First-principles data

crystal	symmetry	system	theory	remark	result
MgZn4Se2Te3	R3m	lattice fixed to that of MgCd4Se2Te3	DFT-r2SCAN	-	computed smallest direct gap 0.597 eV
RbAuS2	Pmmm	-	DFT-PBEsol	-	hole mass (harmonic mean over directions) 0.764 m_e; shear modulus (Hill average) 10.69 GPa; Young's modulus (Hill average) 28.35 GPa; Poisson's ratio (Hill average) 0.326; longitudinal speed of sound in a polycrystal 2.817 km/s
MgZnHfTiN4	P2/m	+1.2% biaxial strain in the (001) plane	DFT-PBEsol	without LO-TO splitting	top optical phonon 673 cm-1
Hf3TiO8	C2/m	-2.4% biaxial strain in the (001) plane	DFT-PBEsol	-	computed smallest direct gap 2.736 eV
Sr2BaGa	P4mm	-	DFT-PBEsol	-	elastic Debye temperature 165.2 K
Y2BiTe	R-3m	-	MS-PBEl	-	density of states within about 0.2 eV of the Fermi level 0.407 states/eV per atom; mean Fermi velocity 6.624 10⁵ m/s
InAl2GaBAs5	Cm	-	revPBE0	-	computed smallest direct gap 2.128 eV
PdNiO2	R-3m	-	MACE-MPA-0 (machine-learned potential)	-	lowest optical phonon at the zone centre (negative if imaginary) 110.1 cm⁻¹